| compound | system | theory | remark | O 1s core ionization energy (relative to the vacuum level of the surface with no adsorbate, calibrated using one experimental peak) [eV] | O 1s binding energy shift relative to the substrate peak [eV] |
|---|---|---|---|---|---|
| amorphous SiO2 terminated with 2.1 OSiMe3 and 2.1 OH per nm² | surface O atom (bonded to H and Si, and to Hf of the adsorbate; donating an H bond to O; 2.8 Å below the adsorbate-free surface's top heavy atom; one of 2 alike) beside intact adsorbed HfCl4, 0.69 nm⁻² coverage | PBEsol ΔSCF on r2SCAN+rVV10 geometries | its lab check passed, but had no case like this; one small patch, and a learned potential made the glass; the surface is metastable, as it has a lower form | 538.11 | 0.57 |